DFT results

A (100) slab of Ag2PdSn intermetallic (space group Pmmn) (9.4 Å film) was studied in PBEsol, where its surface energy equals 0.9 J/m2. Within PBE, a (010) slab of TiGeSi (space group Fdd2) (6.5 Å film) (remark: doubtful: it includes the strain energy of another functional's geometry) is found to have a surface energy of 1.7 J/m2. Within PBE, a (100) slab of Ni3Fe intermetallic (space group I4/mmm) (5.3 Å film) is found to have a surface energy of 2.3 J/m2. A (111) slab of CaF2-type nickel disilicide (9.3 Å film) was studied in PET-MAD-S 1.6 (machine-learned potential), where its surface energy equals 1.3 J/m2.